{"formula": "NiAs-type aluminium phosphide", "xc": "HSE06 hybrid DFT", "DOS near EF (about ±0.4 eV) [states/eV per atom]": 0.105}
{"formula": "PtNi3Si4 (platinum nickel silicide)", "sg": "P21/m, No. 11", "xc": "HSE06 hybrid DFT", "DOS near EF (about ±0.4 eV) [states/eV per atom]": 0.204}
{"formula": "La2Ni3AuAs4 (lanthanum nickel gold arsenide)", "sg": "P-4m2, No. 115", "xc": "r2SCAN meta-GGA", "DOS near EF (about ±0.4 eV) [states/eV per atom]": 0.436}
{"formula": "Ta-Pd-In-Ga compound Ta2Pd18In3Ga", "sg": "I4/mmm, No. 139", "xc": "r2SCAN meta-GGA", "DOS near EF (about ±0.4 eV) [states/eV per atom]": 0.377, "TaPd9Ga2–TaPd9In2 mixing energy (I4/mmm endmembers as reference) [meV per atom]": 5.218}
{"formula": "Zr2Cu2P3 (zirconium copper phosphide)", "sg": "P-1, No. 2", "xc": "WC", "DOS near EF (about ±0.4 eV) [states/eV per atom]": 0.369}
{"formula": "K2ScRuO6 (potassium scandium ruthenium oxide)", "sg": "Fm-3m, No. 225", "case": "calcium substituting for scandium (Ca_Sc), on 1 of 4 sublattice sites", "xc": "DFT (PBEsol)", "DOS near EF (about ±0.4 eV) [states/eV per atom]": 0.374}
{"formula": "TiV3C2P2", "sg": "P3m1, No. 156", "xc": "r2SCAN meta-GGA", "DOS near EF (about ±0.4 eV) [states/eV per atom]": 0.378}
{"formula": "Cu14ZnIn", "sg": "P4/mmm", "case": "neutral H interstitial, 32-atom cell", "xc": "GAM", "DOS near EF (about ±0.4 eV) [states/eV per atom]": 0.269}
{"formula": "Ca2Pt7GaSi3", "sg": "I-4m2", "case": "Bi substituting for Si (5-fold site), 1 in 6", "xc": "r2SCAN+SOC", "DOS near EF (about ±0.4 eV) [states/eV per atom]": 0.317}
{"formula": "Zr3Pt2Ni", "sg": "P21/m", "xc": "BEEF-vdW", "DOS near EF (about ±0.4 eV) [states/eV per atom]": 0.775}
{"formula": "Pt2B", "sg": "P63/mmc", "case": "Pd substituting for Pt, 1 in 16", "xc": "r2SCAN meta-GGA", "DOS near EF (about ±0.4 eV) [states/eV per atom]": 0.463}
{"formula": "Mg-Y-Pd compound MgYPd2", "sg": "P4/mmm, No. 123", "case": "neutral missing yttrium atom (v_Y), calculated in a cell of 32 atoms", "xc": "HSE06 hybrid DFT", "DOS near EF (about ±0.4 eV) [states/eV per atom]": 0.362}